DFT results

pseudomorphic Ru on bare cubic TaN(100) by rev-vdW-DF2 (remark: the same calculation in r2SCAN+rVV10 missed its lab check on wetting; includes a change of the substrate itself; a soft, vacancy-free slab, unlike the real crystal) => energy per atom to add monolayer 3 from the unstrained bulk metal 0.15 eV